Computed values

- Cd1 Ga1 S1 Sb1 (Pmn2₁, no. 31): r2SCAN density 5.16 g/cm³, energy above competing phases 25 meV/atom, cohesive energy 2.85 eV/atom